r2SCAN gives NaAgFe2S4 in P21 a heat of formation of -0.7 eV atom⁻¹.
r2SCAN+rVV10 predicts that AlBSF₄ in P2₁/c, monoclinic has a heat of formation of -2.8 eV atom⁻¹.
HSE06 gives Al2V2BO8 in P21 a heat of formation of -2.8 eV atom⁻¹.
r2SCAN predicts that AlGe3N5 in Pna21 has a heat of formation of -0.4 eV atom⁻¹.
r2SCAN gives Sn₂GeSi in P-1, triclinic a heat of formation of 0.1 eV atom⁻¹.
r2SCAN predicts that NbTa₂LaN₆ in C2/m, monoclinic has a heat of formation of -1.3 eV atom⁻¹.
r2SCAN gives GaAgSiO₅ in P1, triclinic a heat of formation of -1.8 eV atom⁻¹.
r2SCAN predicts that Ta₂O₃ in P4/m, tetragonal has a heat of formation of -2.5 eV atom⁻¹.
r2SCAN+U gives CuFeO2 in I41/amd a heat of formation of -1.1 eV atom⁻¹. Measurements on CuFeO2 (R-3m) find a formation enthalpy of -127.3 kcal/mol (single crystal, 298 K).
r2SCAN+rVV10 predicts that Au₂SbI in I4₁/amd, tetragonal has a heat of formation of 0.0 eV atom⁻¹.
r2SCAN+rVV10 gives NbTaSb₂ in C2/m, monoclinic a heat of formation of -0.3 eV atom⁻¹.
r2SCAN+rVV10 gives Be₃HgO₄ in Pmn2₁, orthorhombic a heat of formation of -2.2 eV atom⁻¹.
r2SCAN+rVV10 gives CoAg₂Ge₂Te₅ in R-3m, rhombohedral a heat of formation of 0.0 eV atom⁻¹.
r2SCAN+rVV10 gives Cu₂TiO₆Se in C2/m, monoclinic a heat of formation of -1.6 eV atom⁻¹.
r2SCAN gives ZnFe₅N₂ in Cmmm, orthorhombic a heat of formation of 0.0 eV atom⁻¹.
r2SCAN+rVV10 gives NiBi₂SiS₆ in P1, triclinic a heat of formation of -0.5 eV atom⁻¹.
r2SCAN+rVV10 gives PdCu₃SbSe₅ in P3m1, trigonal a heat of formation of -0.2 eV atom⁻¹.
r2SCAN+rVV10 predicts that Ru₂MgSe₅ in Pca2₁, orthorhombic has a heat of formation of -0.7 eV atom⁻¹.
r2SCAN+rVV10 predicts that Zn₃O₂Se in P2₁/c, monoclinic has a heat of formation of -1.3 eV atom⁻¹.
r2SCAN+rVV10 predicts that Au₂Ni₂Se₅ in P2₁/c, monoclinic has a heat of formation of -0.2 eV atom⁻¹.
r2SCAN+U predicts that TiGaSc₂O₅ in Cm, monoclinic has a heat of formation of -3.2 eV atom⁻¹.
r2SCAN+D4 predicts that scandium oxybromide in P2₁3, cubic has a heat of formation of -2.9 eV atom⁻¹.
PBEsol gives In₂B in C2, monoclinic a heat of formation of 0.1 eV atom⁻¹.
r2SCAN+U predicts that OsFeO₄ in P-42₁m, tetragonal has a heat of formation of -1.4 eV atom⁻¹.